First-principles data

1. Ni3CdSnS2 (space group R-3m): DFT-PBEsol phonon-limited resistivity along the most conductive direction at 300 K 29.69 uOhm cm, ratio of the resistivity along the least conductive direction to that along the most conductive 2.54, electron-phonon resistivity at 77 K in the Ziman approximation 5.84 uOhm cm, phonon-limited (1/ρ)(dρ/dT) at T = 300 K 0.373 % per K, τ_Drude(300 K) 24.1 fs, PBEsol plasma energy 2.34 eV
2. Nb2GeC MAX phase (space group P63/mmc): DFT-PBEsol phonon-limited resistivity along the most conductive direction at 300 K 17.61 uOhm cm, ratio of the resistivity along the least conductive direction to that along the most conductive 1.11, resistivity of a square wire of width 8 nm at 300 K 34.6 uOhm cm
3. orthorhombic SnNi2La2 (space group #71): DFT-PBEsol phonon-limited resistivity along the most conductive direction at 300 K 47.16 uOhm cm, ratio of the resistivity along the least conductive direction to that along the most conductive 1.34, electron-phonon resistivity at 77 K in the Ziman approximation 11.43 uOhm cm, phonon-limited (1/ρ)(dρ/dT) at T = 300 K 0.34 % per K, τ_Drude(300 K) 10.8 fs, PBEsol plasma energy 2.90 eV
4. tetragonal SnCd2K2As (space group #99): DFT-r2SCAN phonon-limited resistivity along the most conductive direction at 300 K 21.27 uOhm cm, ratio of the resistivity along the least conductive direction to that along the most conductive 44.52, Ziman resistivity ρe-ph at T = 77 K (r²SCAN) 6.98 uOhm cm, phonon-limited temperature coefficient of resistivity α (r2SCAN, 300 K) 0.34 % per K, Drude momentum relaxation time at T = 300 K calculated with r²SCAN 14.1 fs, r2SCAN plasma frequency 3.32 eV
5. rock-salt titanium nitride: DFT-r2SCAN phonon-limited resistivity along the most conductive direction at 300 K 16.49 uOhm cm, ratio of the resistivity along the least conductive direction to that along the most conductive 1.00, Ziman resistivity ρe-ph at T = 77 K (r²SCAN) 1.19 uOhm cm, phonon-limited temperature coefficient of resistivity α (r2SCAN, 300 K) 0.435 % per K, Drude momentum relaxation time at T = 300 K calculated with r²SCAN 4.8 fs, r2SCAN plasma frequency 7.86 eV; vs measured: plasma energy 7 eV
6. tetragonal Bi2Pd: DFT-r2SCAN phonon-limited resistivity along the most conductive direction at 300 K 37.70 uOhm cm
7. tetragonal SnIn2Yb (space group #123): DFT-r2SCAN phonon-limited resistivity along the most conductive direction at 300 K 12.29 uOhm cm, ratio of the resistivity along the least conductive direction to that along the most conductive 1.21, Ziman resistivity ρe-ph at T = 77 K (r²SCAN) 2.82 uOhm cm, phonon-limited temperature coefficient of resistivity α (r2SCAN, 300 K) 0.342 % per K
8. trigonal Ti4Mg2C3O3 (space group #164): DFT-PBEsol phonon-limited resistivity along the most conductive direction at 300 K 16.65 uOhm cm, ratio of the resistivity along the least conductive direction to that along the most conductive 609.74, electron-phonon resistivity at 77 K in the Ziman approximation 1.18 uOhm cm, phonon-limited (1/ρ)(dρ/dT) at T = 300 K 0.496 % per K, τ_Drude(300 K) 20.2 fs, PBEsol plasma energy 3.12 eV
9. hexagonal Pd2IrLi3 (space group #187): DFT-PBEsol phonon-limited resistivity along the most conductive direction at 300 K 3.59 uOhm cm, ratio of the resistivity along the least conductive direction to that along the most conductive 39.22, electron-phonon resistivity at 77 K in the Ziman approximation 0.91 uOhm cm, phonon-limited (1/ρ)(dρ/dT) at T = 300 K 0.36 % per K, τ_Drude(300 K) 22.3 fs, PBEsol plasma energy 6.42 eV
10. PbTaSe2 (space group P-6m2): DFT-PBEsol phonon-limited resistivity along the most conductive direction at 300 K 31.73 uOhm cm, ratio of the resistivity along the least conductive direction to that along the most conductive 2.90, electron-phonon resistivity at 77 K in the Ziman approximation 8.55 uOhm cm, phonon-limited (1/ρ)(dρ/dT) at T = 300 K 0.35 % per K, τ_Drude(300 K) 6.4 fs, PBEsol plasma energy 4.35 eV
11. ScMnNi2 (space group Fm-3m): DFT-PBEsol phonon-limited resistivity along the most conductive direction at 300 K 16.75 uOhm cm, mean spin polarisation of the phonon-limited current 0.0 %, unsigned mean current spin polarisation with phonon scattering alone 0.0 %, maximum current spin polarization in any direction (electron–phonon scattering only) 0.0 %
12. TiSiAs (space group P4/nmm): DFT-r2SCAN phonon-limited resistivity along the most conductive direction at 300 K 16.44 uOhm cm, ratio of the resistivity along the least conductive direction to that along the most conductive 4.66, Ziman resistivity ρe-ph at T = 77 K (r²SCAN) 2.58 uOhm cm, phonon-limited temperature coefficient of resistivity α (r2SCAN, 300 K) 0.39 % per K, Drude momentum relaxation time at T = 300 K calculated with r²SCAN 10.1 fs, r2SCAN plasma frequency 4.66 eV
13. tetragonal Au2Cu (space group #139): DFT-PBEsol phonon-limited resistivity along the most conductive direction at 300 K 3.06 uOhm cm, ratio of the resistivity along the least conductive direction to that along the most conductive 1.04, electron-phonon resistivity at 77 K in the Ziman approximation 0.64 uOhm cm, phonon-limited (1/ρ)(dρ/dT) at T = 300 K 0.345 % per K, τ_Drude(300 K) 23.3 fs, PBEsol plasma energy 8.24 eV
14. LiYSb2 (space group P4/nmm): DFT-PBEsol phonon-limited resistivity along the most conductive direction at 300 K 18.20 uOhm cm, ratio of the resistivity along the least conductive direction to that along the most conductive 6.45, electron-phonon resistivity at 77 K in the Ziman approximation 4.49 uOhm cm, phonon-limited (1/ρ)(dρ/dT) at T = 300 K 0.36 % per K, τ_Drude(300 K) 10.9 fs, PBEsol plasma energy 4.20 eV
15. rhombohedral Be2Sc3Si2As (space group #166): DFT-PBEsol phonon-limited resistivity along the most conductive direction at 300 K 14.21 uOhm cm, ratio of the resistivity along the least conductive direction to that along the most conductive 2.06, electron-phonon resistivity at 77 K in the Ziman approximation 1.42 uOhm cm, phonon-limited (1/ρ)(dρ/dT) at T = 300 K 0.42 % per K, τ_Drude(300 K) 18.5 fs, PBEsol plasma energy 3.93 eV
16. hexagonal CuCa (space group #194): DFT-PBEsol phonon-limited resistivity along the most conductive direction at 300 K 9.12 uOhm cm, ratio of the resistivity along the least conductive direction to that along the most conductive 1.16, electron-phonon resistivity at 77 K in the Ziman approximation 1.79 uOhm cm, phonon-limited (1/ρ)(dρ/dT) at T = 300 K 0.35 % per K, τ_Drude(300 K) 25.0 fs, PBEsol plasma energy 4.53 eV
17. BaCdSi (space group P63/mmc): DFT-PBEsol phonon-limited resistivity along the most conductive direction at 300 K 61.34 uOhm cm, ratio of the resistivity along the least conductive direction to that along the most conductive 4.33, electron-phonon resistivity at 77 K in the Ziman approximation 15.87 uOhm cm, phonon-limited (1/ρ)(dρ/dT) at T = 300 K 0.35 % per K, τ_Drude(300 K) 19.8 fs, PBEsol plasma energy 1.73 eV
18. trigonal Tc2Ti4C5 (space group #164): DFT-r2SCAN phonon-limited resistivity along the most conductive direction at 300 K 60.21 uOhm cm, ratio of the resistivity along the least conductive direction to that along the most conductive 1.46, Ziman resistivity ρe-ph at T = 77 K (r²SCAN) 8.31 uOhm cm, phonon-limited temperature coefficient of resistivity α (r2SCAN, 300 K) 0.395 % per K, Drude momentum relaxation time at T = 300 K calculated with r²SCAN 7.8 fs, r2SCAN plasma frequency 3.06 eV
19. rhombohedral YCaPo2 (space group #166): DFT-PBEsol phonon-limited resistivity along the most conductive direction at 300 K 51.89 uOhm cm, ratio of the resistivity along the least conductive direction to that along the most conductive 1.41, electron-phonon resistivity at 77 K in the Ziman approximation 12.99 uOhm cm, phonon-limited (1/ρ)(dρ/dT) at T = 300 K 0.34 % per K, τ_Drude(300 K) 5.8 fs, PBEsol plasma energy 3.82 eV
20. WC-type molybdenum mononitride (space group #187): DFT-PBEsol phonon-limited resistivity along the most conductive direction at 300 K 15.57 uOhm cm, ratio of the resistivity along the least conductive direction to that along the most conductive 1.27, resistivity of a square wire of width 8 nm at 300 K 19.8 uOhm cm
21. orthorhombic RhV (space group #65): DFT-PBEsol phonon-limited resistivity along the most conductive direction at 300 K 18.29 uOhm cm, ratio of the resistivity along the least conductive direction to that along the most conductive 1.70, electron-phonon resistivity at 77 K in the Ziman approximation 2.78 uOhm cm, phonon-limited (1/ρ)(dρ/dT) at T = 300 K 0.38 % per K, τ_Drude(300 K) 13.1 fs, PBEsol plasma energy 4.06 eV
22. cubic ThLa3As4 (space group #221): DFT-PBEsol phonon-limited resistivity along the most conductive direction at 300 K 25.87 uOhm cm, ratio of the resistivity along the least conductive direction to that along the most conductive 1.00, electron-phonon resistivity at 77 K in the Ziman approximation 4.20 uOhm cm, phonon-limited (1/ρ)(dρ/dT) at T = 300 K 0.36 % per K, τ_Drude(300 K) 18.7 fs, PBEsol plasma energy 3.18 eV
23. Pd3In (space group P63/mmc): DFT-r2SCAN phonon-limited resistivity along the most conductive direction at 300 K 10.00 uOhm cm, ratio of the resistivity along the least conductive direction to that along the most conductive 1.42, Ziman resistivity ρe-ph at T = 77 K (r²SCAN) 2.36 uOhm cm, phonon-limited temperature coefficient of resistivity α (r2SCAN, 300 K) 0.349 % per K, Drude momentum relaxation time at T = 300 K calculated with r²SCAN 23.2 fs, r2SCAN plasma frequency 4.12 eV
24. tetragonal Al3Au2AgOs2 (space group #99): DFT-r2SCAN phonon-limited resistivity along the most conductive direction at 300 K 8.48 uOhm cm, ratio of the resistivity along the least conductive direction to that along the most conductive 3.72, Ziman resistivity ρe-ph at T = 77 K (r²SCAN) 2.02 uOhm cm, phonon-limited temperature coefficient of resistivity α (r2SCAN, 300 K) 0.361 % per K, Drude momentum relaxation time at T = 300 K calculated with r²SCAN 14.5 fs, r2SCAN plasma frequency 5.48 eV